First-principles data

At the MACE-MPA-0 (machine-learned potential) level, hexagonal Mn₄CuGaC₂ (P-6m2) shows a bulk elastic modulus of 126 GPa.
According to DFT-r2SCAN, tetragonal Y₂Ni₄AlGe₃ (P-4m2) (-3% uniaxial strain along [100]) has a cell length c of 10.04 Å, a theoretical density of 7.018 g/cc, a mean NN distance of 2.485 Å, a min. Y–1NN distance of 3.010 Å, a largest Y–ligand distance in the first coordination shell of 3.236 Å and a mean strain normal to the load axis of 0.927 %.
At the MACE-MPA-0 (machine-learned potential) level, InAl3BAs5 (Cm) shows a cell volume per atom of 22.5 Å^3/atom.
According to DFT-r2SCAN, tetragonal MgNi₂Ga (P4₂/mmc) has a formation energy per atom of -0.28 eV per atom.
According to DFT-PBEsol, trigonal Rb₂Sn₂AsBi (P3m1) (remark: without LO-TO splitting) has a highest Γ-point phonon frequency of 188 cm^-1.
At the DFT-r2SCAN level, hexagonal KPtH₃ (P6₃/mmc) (on the lattice of KPdH3) (remark: doubtful) shows a DOS near EF (about ±0.2 eV) of 0.083 states/eV per atom.
At the DFT-HSE06 level, NaCrHfTe4 (Cm) (spins alternating (010) planes) shows a maximum local spin moment of 3.435 μ_B.
According to MACE-MPA-0 (machine-learned potential), monoclinic MoSnPtTe₆ (Cm) has a polycrystalline shear modulus in the Voigt-Reuss-Hill approximation of 13.32 GPa, an aggregate Young's modulus Y (VRH) of 35.16 GPa, a Poisson's ratio νH in the Hill approximation of 0.320, a vL (polycrystal) of 2.588 km/s, a vt (polycrystal) of 1.333 km/s and a Debye temperature from elastic constants of 144.8 K.